a single CO molecule on a free-standing h-BN monolayer with a pore formed by removing one six-membered ring and passivating each of the 6 edge atoms with one H (at the transition state for passing through) was studied in r2SCAN+rVV10 (remark: within the noise), where its imaginary wavenumber along the path with the sheet held still equals 83 cm-1.
a single CO molecule on freestanding graphene with a pore formed by removing one six-carbon ring and substituting O for the 6 edge atoms (at the transition state for passing through) was studied in r2SCAN+rVV10 (remark: within the noise), where its imaginary wavenumber along the path with the sheet held still equals 77 cm-1.